Simulation summary

Within r²SCAN on r²SCAN+rVV10 geometries, a Pca2_1 ZrO2 (001) slab in vacuum (6 cation layers) (c-axis polar slab, 1×2 periodicity, 2 × (OH⁻ on the positive, H⁺ on the negative face), 1 Al_Zr and 1 F_O per 53 Å² cell, dopants in the top cation layer of the P+ surface) (remark: not checked against measurements) is found to have a solution energy (taking up corundum and HF and giving off monoclinic ZrO2 and H2O) of -1.234 eV per Al. a free-standing (110) film of 6 cation layers cut from rutile (P42/mnm) GeO2 (2×1 cell, bare, doped with 2 Al for Ge and 1 O vacancy per 36 Å² cell, dopants in the second cation layer) was studied in one-shot HSE06 on r²SCAN+rVV10 orbitals and geometries (remark: not checked against measurements), where its solution energy (taking up corundum and giving off rutile GeO2) equals 0.515 eV per Al.